When Pd2YBaP2 (P-3m1) is calculated with HSE, the density of states within about 0.2 eV of the Fermi level is 0.186 states/eV per atom, the shear modulus (Hill average) is 42.00 GPa, the Young's modulus (Hill average) is 109.5 GPa, the elastic constant C11 is 174.5 GPa, the elastic constant C12 is 91.65 GPa and the elastic constant C13 is 47.13 GPa.
When ordered Mo0.375W0.625 (Pmm2) is calculated with BLYP, the density of states within about 0.2 eV of the Fermi level is 0.429 states/eV per atom.